| crystal | system | method | remark | +1/0 trap level above the GaAs valence band edge [eV] | 0/-1 trap level above the GaAs valence band edge [eV] |
|---|---|---|---|---|---|
| As atom with a dangling bond and two back bonds to Ga near the boundary between Al2O3 and As-terminated (001) GaAs | interface 1 (Al2O3 on the upper As-terminated GaAs(001) face), 0.7 Å into the GaAs | TASK | one site in one model; a metastable level in HSE06; the same calculation in HSE06 failed its lab check on Si and SiC | 0.86 | 0.44 |